First-principles data

4H-SiC (space group P6₃mc) in which Be replaces 6.25% of the C atoms (3.0×10²¹ cm⁻³), periodic array of neutral dopants, site beside 4 Si (quasi-cubic), at the undoped r2SCAN lattice, site symmetry 3m by DFT (r2SCAN) (remark: not checked against measurements; another form is close in energy, and other methods may prefer it) => mean nearest-neighbor distance of Be 2.024 Å, shortest nearest-neighbor distance of Be 1.964 Å, longest nearest-neighbor distance of Be 2.044 Å, displacement of Be from the lattice site 0.08 Å, mean nearest-neighbor distance of the replaced atom in the undoped host 1.887 Å, mean linear lattice strain if the cell were freed 0.921 %
InAlP2:Be (P-4m2, 12.5% of In sites, [Be] = 1.4×10²¹ cm⁻³), atomically ordered alloy, regular array of charge-neutral dopants, local symmetry -42m, undoped lattice constants from r2SCAN by DFT (r2SCAN) (remark: not checked against measurements) => mean nearest-neighbor distance of Be 2.267 Å, displacement of Be from the lattice site 0.00 Å, mean nearest-neighbor distance of the replaced atom in the undoped host 2.538 Å